We ran DFT-r2SCAN on orthorhombic Zn3PtHf4 (space group Pmm2, #25) and found that its elastic tensor component C11 is 164 GPa, its elastic tensor component C12 is 118 GPa, its elastic tensor component C13 is 100 GPa, its elastic tensor component C22 is 210 GPa, its elastic tensor component C23 is 93.7 GPa and its elastic tensor component C33 is 235 GPa. We ran DFT-r2SCAN on NbMoSi (space group Pnma) and found that its N(EF) is 0.67 per eV per atom. When trigonal W2HoCsO8 (space group P-3m1, #164) is calculated with DFT-r2SCAN, the effective hole mass parallel to the ab plane is 4.5 m₀ and the mh* along c is 4.1 m₀. When Rh2Zn2Si (space group P4/mbm) is calculated with DFT-r2SCAN, the average volume per atom is 14.5 Å³/atom. When tetragonal Cu4RuSc5 (space group P4/mmm, #123) is calculated with DFT-r2SCAN, the Sc 3d PDOS at EF (states/eV/Sc atom) is 0.73, the Ru 4d PDOS at EF (states/eV/Ru atom) is 0.31 and the Cu 3d PDOS at EF (states/eV/Cu atom) is 0.11. We ran r²SCAN+rVV10 on triclinic AuPbF4 (space group P-1, #2) and found that its E_f is -1.84 eV/atom. We ran r²SCAN+rVV10 on rhombohedral Ga2BaBr6 (space group R3, #146) and found that its electron effective mass m* is 1.30 m₀. We ran DFT-r2SCAN on tetragonal ordered Mg0.25Zn0.75Au (space group P4/mmm, #123) and found that its theoretical Eg (with SOC) is 0.00 eV. When ZrZnSb2 (space group Amm2) is calculated with DFT-r2SCAN, the Im ε_inter at ħω = 0.5 eV is 57, the Im ε_inter at ħω = 0.75 eV is 30, the Im ε_inter at ħω = 1 eV is 22, the Im ε_inter at ħω = 1.25 eV is 16, the Im ε_inter at ħω = 1.5 eV is 15 and the Im ε_inter at ħω = 2 eV is 21. We ran DFT-r2SCAN on tetragonal Zn4Au2Rh (space group I4/mmm, #139) and found that its dNN(Rh–Zn) is 2.53 Å and its dNN(Au–Zn) is 2.69 Å. When monoclinic PtCa2Si2 (space group C2/m, #12) is calculated with DFT-r2SCAN, the average volume per atom is 20.8 Å³/atom. We ran r²SCAN+rVV10 on monoclinic Sb2OF8 (space group C2/m, #12) (remark: elastically unstable) and found that its elastic tensor component C11 is 86.3 GPa, its elastic tensor component C12 is 83.7 GPa, its elastic tensor component C13 is 6.4 GPa, its elastic tensor component C22 is 202 GPa, its elastic tensor component C23 is -1.1 GPa and its elastic tensor component C33 is 10.4 GPa. When hexagonal Mo6BaTe6 (space group P-6, #174) is calculated with r²SCAN+rVV10, the N(EF) with SOC is 0.15 per eV per atom. We ran r²SCAN shifted to the HSE06 gap on monoclinic Ag5DyBa2S6 (space group C2/m, #12) and found that its index of refraction along b at a wavelength of 589 nm is 2.63, its n (λ = 589 nm, E at 30° to a) is 2.70 and its refractive index (589 nm, 35° from c) is 2.74. We ran DFT-r2SCAN on monoclinic PuSrO4 (space group C2/m, #12) and found that its average volume per atom is 13.6 Å³/atom. We ran DFT-r2SCAN on orthorhombic ordered TiGa0.5Al2.5 (space group Pbam, #55) and found that its N(EF) is 0.54 per eV per atom.